Simulation summary

Ru (ruthenium metal) in #194, antimony on the ruthenium site at the prism-plane a-type edge dislocation, Burgers vector 1/3⟨11-20⟩, line along [0001], glide plane (1-100), one defect per 8.5 Å of line
functional: GGA-PBEsol
distance between Sb and its closest neighboring atom in the bulk: 2.69 angstrom
Löwdin partial charge of Sb in bulk material: 0.13 e